Computed values

formula  symmetry  system  functional  remark  result
polar orthorhombic (space group No. 29) HfO<sub>2</sub> with Sn on 3.12% of cation sites and uncompensated V_O on 3.12% of the O sublattice  -  fully relaxed, single Hf<sub>31</sub>SnO<sub>62</sub> SQS  HSE06 on r²SCAN+rVV10 geometries  not checked against measurements  calculated band-gap energy (counting any defect levels) 2.52 eV
Ir/H/Ir sandwich with fcc (111) leads and an H coverage of 12.1 atoms/nm²  -  bottom-to-top order, close-packed directions parallel, both leads aligned  DFT-r2SCAN  an idealized interface  Bader charge of interlayer H, averaged over atoms -0.10 e; minimum H-Ir distance 1.69 angstrom
gaseous TiBr4  -  10 Pa in 100 Pa of N2  CCSD(T)//PBE0-D3(BJ)  not checked against measurements  base-10 logarithm of the equilibrium fraction of formula units that are monomeric at 100 °C 0.0; base-10 logarithm of the equilibrium fraction of formula units that are monomeric at 200 °C 0.0; base-10 logarithm of the equilibrium fraction of formula units that are monomeric at 300 °C 0.0; base-10 logarithm of the equilibrium fraction of formula units that are monomeric at 400 °C 0.0
reaction Rh(C2H4)2(Cp)* → Rh(C2H4)(Cp)* + C2H4* on Rh(111) precovered with 5.7 NH per nm²  -  supercell area of 1.57 nm²  optB88-vdW//rev-vdW-DF2  the same calculation in rev-vdW-DF2 missed its lab check on clean surfaces' barriers; it binds differently on the clean surface  transition-state destabilisation relative to the clean surface, both energies referenced to the gas (positive = less stable) 0.35 eV
bare a-InGaZnO<sub>4</sub>  -  surface Zn atom (bonded to 3 O, and to N of the adsorbate; 1.6 Å below the adsorbate-free surface's top heavy atom) beside reacted trisilylamine (split into H8NSi3 (on O and Zn) and H (on Ga)), 0.86 nm⁻² coverage  r²SCAN on r²SCAN+rVV10 geometries  one small patch, and a learned potential made the glass; other products may be lower  atoms-in-molecules (AIM) charge on Zn in the ground state 1.27 e; final-state partial charge on Zn from Bader analysis, including the charge of the core hole 1.86 e
gas-phase dissociative electron attachment e⁻ + S(OH)(OEt) → S(OH) + OEt⁻  -  -  r²SCAN-D4//ωB97X-D3(BJ)  not checked against measurements  0 K thermochemical limit for the reaction 1.03 eV
the reactant complex of the gas-phase reaction SiCl3(CH2CH2CH3) + Si(OCH3)(OSiH3)3 → SiCl2(OCH3)(CH2CH2CH3) + SiCl(OSiH3)3  -  singlet; second reactant: a molecular model of a methoxy group; surface modeled: silica  PBE0-D3(BJ)//ωB97X-D3(BJ)  not checked against measurements  enthalpy at 298 K with respect to the infinitely separated reactants -26.7 kJ mol⁻¹
pristine Ru(0001)  -  ordered monolayer of the amine C12H27N (R-NH2 → RNH2*, R = dodecyl), molecular coverage 3.97 nm⁻², 1 per periodic cell  BEEF-vdW on rev-vdW-DF2 geometries  this kind of calculation missed its lab check; such changes were mostly too negative  WF shift vs. uncoated substrate -2.60 eV
ZrO<sub>2</sub>(-111) (monoclinic, clean surface)  -  C atom (in C6H18N3Zr; bonded to 3 H and N; C-N 1.46 Å) of reacted Zr(NMe2)4 (split into C6H18N3Zr (on O and Zr) and C2H6N (on Zr)), 0.75 nm⁻² coverage  r²SCAN ΔSCF on r²SCAN+rVV10 geometries  its lab check passed, but had no case like this; other products may be lower  C 1s binding energy (referenced to the vacuum level of the adsorbate-free surface, calibrated to one measured line) 289.97 eV
bare anatase TiO2(101)  -  Cl atom (in Cl2Hf; bonded to Hf, and to Ti of the surface) of the adsorbed product of the step HfCl3* → HfCl2* + Cl* (earlier: HfCl4 dissociates at its bond to Cl), coverage 0.86 per nm²  r²SCAN ΔSCF on r²SCAN+rVV10 geometries  its lab check passed, but had no case like this; the product may have lower forms  Cl 2p3/2 binding energy (referenced to the vacuum level of the adsorbate-free surface, calibrated to one measured line) 204.25 eV
Au adatom on free-standing graphene with a divacancy having 4 edge C atoms substituted by O  -  at the top of the penetration barrier  r²SCAN+rVV10  the spin state depends on the k-mesh  Hirshfeld spin moment of Au 0.00 μB; spin moment of the whole cell (N↑ − N↓) 0 μB
a-GaZnO (Ga:Zn = 1:1)  -  O atom (bonded to 2 Ga and 1 Zn; 3.07 Å from the defect) at interstitial H (charge +1; as a hydroxyl; nearest metals Ga at 2.2 Å, Zn at 2.4 Å, Zn at 2.5 Å, Zn at 2.6 Å and Ga at 2.7 Å)  DFT-r2SCAN  such values missed their lab check; a learned potential made the glass  ¹⁷O quadrupolar coupling constant C_Q 5.36 MHz; quadrupole asymmetry parameter η 0.44
GaSb  F-43m  coherent twin boundary on (111), a rotation twin, under 2% tensile biaxial strain in the plane  LDA on r²SCAN geometries  not checked against measurements  planar fault energy 28.8 mJ/m²
amorphous HfSiO<sub>4</sub> network  -  reaction Si-O + H2 → Si-H + H-O of one molecule with one Si-O bond, single site chosen for a low-energy product: bond length 1.6 Å, Si under attack with 4 O neighbors, departing O with 2 Si neighbors and a bond angle of 130°  r²SCAN+rVV10  barely checked against measurements; a learned potential made the glass; probably about 0.2 eV too low, to judge by coupled cluster on molecules; the search is unsure in glasses with a metal; the attacked bond doesn't fully break  energy of the transition state with respect to the separated reactants (free molecule and glass) 1.62 eV; activation energy E<sub>a</sub> from the lowest-energy pre-reaction state at the bond 1.68 eV
polar orthorhombic (Pca21) ZrO2 with Lu on 6.25% of the cation sites and Nb on 6.25% of the cation sites  -  stress-free, one quasi-random Zr28Lu2Nb2O64 cell, uniform polarization reversal through the tetragonal structure  DFT-r2SCAN  not checked against measurements  transition-state energy for polarization switching, relative to the initial polar state 33.8 meV per formula unit; energy difference between the reversed and initial states at fixed dopant positions -2.2 meV per formula unit; half of the polarisation reversal 2P_s along the c-axis 51.5 μC/cm²
gas-phase reaction GaH2(NEtMe) → GaH + HNEtMe  -  -  PBE0-D3(BJ)  not checked against measurements  Δ‡H at 298 K (one step) 237.3 kJ mol⁻¹; ΔS‡ (298 K, 1 bar), one step 0 J/(mol K)
SiO<sub>2</sub> on (001) silicon (model 3)  -  Si vacancy (charge 0; 8.8 Å into the Si from the interface; nearest its centre are Si at 2.0 Å, Si at 2.0 Å and Si at 2.0 Å) in a stack  PBEsol on HSE06 geometries  atoms' shifts narrowly missed their lab check; one small model of the interface  Si 2p ΔBE due to the defect (initial state, single atom, r = 3.9 Å from the defect centre) -0.05 eV; Si 2p ΔBE due to the defect (initial state, single atom, r = 4.3 Å from the defect centre) -0.03 eV
sublimation 2 In(C4H7)3(s) → In2C24H42(g) (C4H7 has SMILES C=C([CH2-])C)  -  chain structure, P21/c, Z = 4 (primitive cell)  rev-vdW-DF2  this method missed its lab check on differences between like compounds; this functional's sublimation energies depend on the pseudopotentials  energy of sublimation in the static-lattice approximation 202.0 kJ mol⁻¹; subl. enthalpy (298 K, ΔE<sub>static</sub> − 2RT approximation) 197.0 kJ mol⁻¹
a-InGaO (In:Ga = 1:2)  -  O atom (bonded to 3 Ga at 1.83 to 2.06 Å), defect-free, melt-quenched sample 2  LAK on r²SCAN geometries  such values missed their lab check; a learned potential made the glass  ¹⁷O quadrupolar coupling constant C_Q 4.81 MHz
acid dissociation [MoO<sub>3</sub>(OH)]⁻ ⇌ [MoO<sub>4</sub>]²⁻ + H⁺ in aqueous solution  -  -  PBE0-D3(BJ)/SMD//B3LYP-D4 with no outer waters and a literature proton hydration energy  the same calculation in ωB97M-V/SMD missed its lab check; the method's mean absolute error on like measurements is 4.1 log units  acid ionization constant (pK_a) at 25 °C 11.3
an isolated pair of neutral Te and Tl atoms  -  lowest electronic state found, relative to the separate atoms  scalar-relativistic PBE0  not checked against measurements  two-body interaction energy at 0.9 Å separation 573.8 eV; two-body interaction energy at 1 Å separation 363.9 eV; two-body interaction energy at 1.1 Å separation 232.0 eV
silicon (100) surface in the 2×1 reconstruction with one chlorine atom bonded to each dimer atom  -  C atom (in C4H8O; bonded to 3 H and C) of reacted butanal (inserted into a surface Si-Si bond), 0.85 nm⁻² coverage  r²SCAN ΔSCF on r²SCAN+rVV10 geometries  other products may be lower  C 1s binding energy (referenced to the vacuum level of the adsorbate-free surface, calibrated to one measured line) 289.94 eV
CaF2  Fm-3m  Cr on Ca's site  DFT-HSE06  this charge state isn't settled  nearest-neighbor Cr-F distance (charge state 0) 2.11 angstrom; Cr off-site displacement, q = 0 0.00 angstrom; nearest-neighbor Cr-F distance (charge state -1) 2.47 angstrom; Cr off-site displacement, q = -1 0.00 angstrom; nearest-neighbor Cr-F distance (charge state -3) 2.54 angstrom; Cr off-site displacement, q = -3 0.72 angstrom
GaN  P63mc  Sc on Ga's site at the extrinsic stacking fault on (0001), charge 0  HSE06 on r²SCAN geometries  not checked against measurements  segregation energy at the site closest to the fault plane (negative = bound) 0.102 eV; ΔE<sub>seg</sub> (most favorable site near the fault, negative = segregation favored) 0.016 eV